MnP-type zirconium monotelluride, structure optimized with r2SCAN, axes chosen so that a > c > b by r2SCAN + spin-orbit coupling + Boltzmann transport with a constant mean free path (remark: not checked against measurements) => transverse Lorentz-force magnetoresistance Δρ/ρ (mean over three axes, B × MFP = 100 T nm) 3.0 %, transverse Lorentz-force magnetoresistance Δρ/ρ (mean over three axes, B × MFP = 1000 T nm) 92 %, relative resistivity change from orbital motion in a longitudinal magnetic field, averaged over three axes at Bℓ = 100 T nm 0.91 %, relative resistivity change from orbital motion in a longitudinal magnetic field, averaged over three axes at Bℓ = 1000 T nm 20 %
diamond(100)-(2×1), with one H on each dimer atom, surface C atom (bonded to 4 C; 0.8 Å below the surface's top heavy atom; one of 16 alike) by HSE06 ΔSCF on r2SCAN+rVV10 geometries => C 1s core-electron binding energy (CEBE) relative to vacuum after calibration to a single measured line 288.38 eV, ΔE_B(C 1s) relative to the substrate line 0.05 eV